First-principles data

crystal & symmetry & case & measured & method & remark & result \\
\hline
FeCuSr$_2$O$_3$S & P4/nmm, no. 129 & (100)-oriented surface, FeCuSr2O3S-terminated, with FeCuSr2O3S beneath & - & DFT (r2SCAN) & - & magnetic moment within the atomic spheres of the uppermost Fe atoms 3.54 μ_B \\
delafossite AlAgO$_2$ & R-3m, no. 166 & interstitial Ag diffusion, ion charge: 1, path: the easiest that leads in all three directions & - & r2SCAN on a learned potential's paths & - & energy barrier for 3D migration 5.45 eV \\
Hg$_2$P$_3$Cl & C2/c, no. 15 & (110)-oriented surface, P-terminated, with Hg beneath, from the bulk band edges & - & DFT (r2SCAN) & - & ionization potential (IP) 5.66 eV \\
hafnium zirconium oxide (HfZrO$_4$) & Pc, no. 7 & vacancy-Al pair (Vac$_\text{O}$–Al$_\text{Hf}$), ordered arrangement of the alloy atoms & - & hybrid DFT (HSE06) & - & double donor level (+/2+) above E$_v$ 0.52 eV; double donor level (+/2+) below E$_c$ 5.06 eV; donor level (0/+) above E$_v$ 4.16 eV; donor level (0/+) below E$_c$ 1.42 eV; acceptor level (-/0) above E$_v$ 4.30 eV; acceptor level (-/0) below E$_c$ 1.28 eV \\
BeZnSi$_2$N$_4$ & I-4, no. 82 & antisite Zn on the Be sublattice, under the most favorable growth conditions for the defect & - & r2SCAN with HSE06 band edges & further charges may be stable & formation energy for E$_F$ in the middle of the band gap 0.00 eV \\
SrSiN$_2$ & P2$_1$/c, no. 14 & Sm on the Sr site & - & r2SCAN with HSE06 band edges & - & zero-phonon energy for hole capture at a centre of charge 0 3.10 eV; lattice reorganization energy λ (h⁺ capture, initial q = 0) 0.82 eV; mean phonon energy ħω for hole capture at q = 0 58 meV; lower bound on the HR factor for hole capture at charge 0 14.2; ΔE$_b$ (classical, nonradiative hole capture, q = 0) 1.58 eV; emission peak energy for radiative hole capture in charge state 0 2.28 eV \\
calcium zinc silicide (CaZn$_2$Si$_2$) & I4/mmm, no. 139 & neutral Si vacancy defect, Si-rich & - & DFT (r2SCAN) & - & formation energy 0.67 eV \\
herzenbergite (SnS) & - & (011)-oriented surface, S-terminated, with Sn beneath, from the bulk band edges & SnS (Pnma): electron affinity 3.65 eV (single crystal, 300 K, XPS and IPES) & r2SCAN+rVV10 & - & electron affinity χ 3.94 eV \\
double perovskite MoMgBa$_2$O$_6$ & - & (100)-oriented surface, O-terminated, with 2 Ba beneath, from the bulk band edges & - & DFT (r2SCAN) & - & ionization potential (IP) 4.22 eV \\
Ga$_4$CdAs$_4$Se & R3m, no. 160 & Si on the Ga site, site at 0 0 0.4, multiplicity 3, Wyckoff letter a & - & r2SCAN with HSE06 band edges & - & donor level (0/+) above E$_v$ 1.11 eV; donor level (0/+) below E$_c$ 0.00 eV \\
L21 InMnCu$_2$ & - & (111)-oriented surface, terminated by half a plane of In, with Cu beneath & - & DFT (r2SCAN) & - & workfunction 4.51 eV \\
KMgPO4·H2O & Pmn21 & (010) surface, ending in K over O & - & DFT (r2SCAN) & - & occupied surface-state energy relative to the VBM 0.42 eV; half the trace of the surface stress tensor (tensile positive) 0.6 N/m \\